Simulation summary

the third transition state in the aqueous cleavage of the Ta-O bond of TaO(OH)2-OTaO(OH)2 (a cluster model of Ta2O5) by HF2⁻, 6 further explicit waters, etchant at 1 mol/L, a path on which the metal first binds the new group; at this point: H transfer by B3LYP-D4/C-PCM -> length of the Ta–O bond to the leaving group 2.037 Å, imaginary frequency magnitude 794 1/cm